Calculated properties

A Hf_i center in monoclinic hafnia in P21/c, monoclinic (net spin 1 μB at charge +1 and 0 μB at charge 0, in a metastable form at charge +1) was studied in DD-r²SCAN, where its total mass-weighted distortion ΔQ (+1/0) equals 3.05 amu^½ Å and its largest atom displacement on changing charge state, +1/0 equals 0.14 Å. H_i-Sn_Ga in monoclinic IGZO in P2/m, monoclinic (with its cations ordered, net spin 1 μB at charge +1 and 0 μB at charge 0, in a metastable form at charge 0) was studied in HISS (remark: one charge is never the lowest (negative U); the pair isn't bound at some charges), where its total mass-weighted distortion ΔQ (+1/0) equals 5.48 amu^½ Å and its largest atom displacement on changing charge state, +1/0 equals 0.93 Å. Within HSE06, a vacancy of Si next to a vacancy of Si in 4H-SiC in P63mc (on the hexagonal site of Si and the hexagonal site of Si, net spin 6 μB at charge -2 and 5 μB at charge -3, in a metastable form at charge -2) (remark: the same atoms are lower as another defect; the spin is unsure; the pair isn't bound at some charges) is found to have a total mass-weighted distortion ΔQ (-2/-3) of 0.73 amu^½ Å and a largest atom displacement on changing charge state, -2/-3 of 0.07 Å. A Pt_i center in wurtzite gallium(III) nitride (net spin 0 μB at charge +4 and 1 μB at charge +3) was studied in HISS (remark: one charge is never the lowest (negative U)), where its total mass-weighted distortion ΔQ (+4/+3) equals 2.33 amu^½ Å and its largest atom displacement on changing charge state, +4/+3 equals 0.23 Å. Within HSE06, a P_N center in β-silicon nitride (on the N site with 3 Si neighbours at a mean 1.74 Å, net spin 1 μB at charge -1 and 0 μB at charge -2, in a metastable form at charge -1) (remark: one charge is never the lowest (negative U)) is found to have a total mass-weighted distortion ΔQ (-1/-2) of 2.15 amu^½ Å and a largest atom displacement on changing charge state, -1/-2 of 0.35 Å. Within DD-r²SCAN, interstitial H in Si2N2O in Cmc21 (net spin 1 μB at charge 0 and 0 μB at charge -1) (remark: one charge is never the lowest (negative U)) is found to have a total mass-weighted distortion ΔQ (0/-1) of 3.51 amu^½ Å and a largest atom displacement on changing charge state, 0/-1 of 1.43 Å. F on O's site in alpha-quartz SiO2 in P3221 (net spin 1 μB at charge 0 and 0 μB at charge -1, in a metastable form at charge -1) was studied in DD-r²SCAN (remark: one charge is never the lowest (negative U)), where its total mass-weighted distortion ΔQ (0/-1) equals 2.79 amu^½ Å and its largest atom displacement on changing charge state, 0/-1 equals 0.26 Å. Within HISS, a H_i center in monoclinic zirconium dioxide (net spin 1 μB at charge 0 and 0 μB at charge -1, in a metastable form at charge 0) (remark: one charge is never the lowest (negative U)) is found to have a total mass-weighted distortion ΔQ (0/-1) of 2.91 amu^½ Å and a largest atom displacement on changing charge state, 0/-1 of 0.67 Å. Within HSE06, a Cd_Al center in α-aluminum oxide in R-3c, rhombohedral (net spin 2 μB at charge +1 and 1 μB at charge 0) is found to have a total mass-weighted distortion ΔQ (+1/0) of 1.27 amu^½ Å and a largest atom displacement on changing charge state, +1/0 of 0.08 Å. Within HSE06, an O vacancy near the interface of amorphous SiO2 on amorphous InGaZnO4 (5.6 Å into the amorphous SiO2 from interface 2, at a site bonded to 2 Si) (remark: one site in one model; one charge is only metastable; not converged with the cell's size; this method missed its lab check; includes rebonding) is found to have a mass-weighted distortion ΔQ (+2/+1) of 18.8 amu^½ Å. A vacancy of Al in wurtzite AlN in P63mc (net spin 2 μB at charge +1 and 3 μB at charge 0) was studied in r2SCAN (remark: may be a broken-symmetry spin state), where its total mass-weighted distortion ΔQ (+1/0) equals 0.79 amu^½ Å and its largest atom displacement on changing charge state, +1/0 equals 0.05 Å. Within HISS, Va_Si-C_Si in diamond cubic silicon in Fd-3m, cubic (net spin 0 μB at charge 0 and 1 μB at charge -1) (remark: the spin is unsure; may be a broken-symmetry spin state) is found to have a total mass-weighted distortion ΔQ (0/-1) of 0.99 amu^½ Å and a largest atom displacement on changing charge state, 0/-1 of 0.08 Å. interstitial H near the interface of pseudomorphic Al0.25Ga0.75N on GaN(0001) (2.7 Å into the GaN from interface 1, the Ga face, (0001), of GaN against Al0.25Ga0.75N, bonded to 1 Ga + 1 N at charge +1, bonded to 3 Ga at charge -1) was studied in HSE06 (remark: one site in one model; this method missed its lab check; includes rebonding), where its mass-weighted distortion ΔQ (+1/-1) equals 7.6 amu^½ Å. Within HSE06, Te on O's site in β-Ga2O3 in C2/m (on the O site with 3 Ga neighbours at a mean 1.91 Å, net spin 0 μB at charge +6 and 1 μB at charge +5, in a metastable form at charge +6) (remark: it has rearranged away from the named sites; the same atoms are lower as another defect; one charge is never the lowest (negative U); an unsure charge correction) is found to have a total mass-weighted distortion ΔQ (+6/+5) of 3.75 amu^½ Å and a largest atom displacement on changing charge state, +6/+5 of 0.45 Å. A vacancy of O in HfZrO4 in Pc (on the O site with 2 Hf + 1 Zr neighbours at a mean 2.11 Å, net spin 0 μB at charge +2 and 1 μB at charge +1) was studied in DD-r²SCAN, where its total mass-weighted distortion ΔQ (+2/+1) equals 3.46 amu^½ Å and its largest atom displacement on changing charge state, +2/+1 equals 0.20 Å. Va_Ge-C_Ge in diamond-cubic germanium (net spin 0 μB at charge 0 and 1 μB at charge -1) was studied in HISS (remark: the spin is unsure; may be a broken-symmetry spin state), where its total mass-weighted distortion ΔQ (0/-1) equals 3.62 amu^½ Å and its largest atom displacement on changing charge state, 0/-1 equals 0.32 Å.